First-principles data

crystal & space group & case & theory & EA [eV] \\
\hline
UNCl & #129 & (100) face, 3.8 Å thin film & r2SCAN & 3.61 \\
Ga5NAs4 & Imm2 & (100) surface, 3.8 Å film & HSE06 & 3.38 \\
KBH$_{4}$ & #137 & (001) face, 6.5 Å thin film & HISS & 0.62 \\
BPSe4 & I-4 & (100) surface, 11.2 Å film & TM & 3.99 \\
SnCs$_{2}$BrI$_{3}$ & #71 & (100) face, 11.5 Å thin film & HISS & 3.14 \\
CsKO & C2/m & (001) surface, 6.8 Å film & HSE06 & 1.07 \\
Zr$_{3}$S$_{2}$Se$_{4}$ & #12 & 2D sheet, 3-layer & TM & 5.21 \\
barium ruthenium platinum oxide (BaRuPtO$_{6}$) & #149 & (11$\bar{2}$0) face, 5.3 Å thin film & HSE06 & 5.14 \\